Simulation summary

Task: estimate the HSEsol result for Ba7Y3O2 (space group Cmmm).
Answer: computed energy gap 0.00 eV

Q: What does DFT (PBEsol) give for the Ta-Nb compound TaNb$_{10}$ (space group C2/m) (at 5 gigapascals)?
A: The computed energy gap is 0.00 eV.

Q: What does HSEsol give for Ni$_{10}$Mg$_2$As$_3$P (space group C2) (+1.5% (010) biaxial strain)?
A: The computed energy gap is 0.00 eV.

Task: estimate the r²SCAN+rVV10 result for stibnite Sb2S3 (space group Pnma) (+1.5% shear strain between [001] and [010]).
Answer: computed energy gap 1.47 eV
In experiments on unstrained Sb2S3 (Pnma), the band gap is 1.7 eV (0 K).

Q: What does DFT (r2SCAN) give for TiWSi$_3$C$_5$ (space group P3m1)?
A: The computed energy gap is 0.00 eV.

Task: estimate the WC result for PbNiRhPrSb (space group P4/nmm).
Answer: computed energy gap 0.00 eV

Task: estimate the GW (G0W0 from PBE) result for Cd3Zn3SSe5 (space group P3m1).
Answer: computed energy gap 1.58 eV

Task: estimate the sX-LDA result for Ag$_3$CuC$_4$N$_4$S$_4$ (space group P1).
Answer: computed energy gap 3.47 eV

Task: estimate the GW (G0W0 from HSE06) result for Ba2PH (space group P4/nmm).
Answer: computed energy gap 1.65 eV

Q: What does GLLB-SC give for Sr$_5$N$_2$Se$_2$ (space group C2/m) (at 6 gigapascals)?
A: The computed energy gap is 2.60 eV.

Task: estimate the DFT (r2SCAN) result for the Li-Nb-Co-Al compound LiNbCoAl (space group F-43m) (-0.8% strain applied along the [110] axis).
Answer: computed energy gap 0.65 eV

Q: What does BEEF-vdW give for Pt3Cu3Ga2 (space group Pmmm)?
A: The computed energy gap is 0.00 eV.